DFT results

[r2SCAN molecular dynamics] initially clean TiN(100) surface with H added to a coverage of 11.2 × 10¹⁴ cm⁻², recoil ejection of NH3 from the surface, kick along the outward normal to the group NH3 as a whole, which has 1 N-Ti bond to the surface and whose N lies 0.49 Å below the highest atom, 0.71 nm² cell at 0 K, one trajectory after a recoil of 1.129 eV (remark: may be off, as the trajectory didn't conserve energy well): displacement of the most displaced slab atom as the departing NH₃ clears the surface = 0.26 angstrom